DFT results

1. O-bridged Si dimer terminated by H (left) and OCH3 (right): VASP (PBE, half hole) Si 2p core-level shift of the right atom 1.62 eV
2. NC–Si(O)–O–Si–H surface dimer: VASP (PBE, half hole) Si 2p core-level shift of the right atom 1.04 eV